DFT results

Formula	Case	Functional	Remark	¹⁴N isotropic hyperfine coupling constant [MHz]	¹⁴N anisotropic hyperfine constant b (A∥ = a + 2b) [MHz]	CQ(¹⁴N) [MHz]	Atomic spin population (Voronoi partitioning) [electrons]
wurtzite aluminum nitride	defect pair of Ca incorporated on the Al sublattice and Mg incorporated on the Al sublattice (CaAl–MgAl), charge +1, spin 3/2, about Cs symmetry, nucleus: N with 2 Al at 1.86 to 1.87 Å, 1 Mg at 2.11 Å and 1 Ca at 2.20 Å, with the most spin	PBEsol on HSE06 geometries	a state with opposed spins is lower; the ground state is unsure	4.18	7.77	3.59	0.602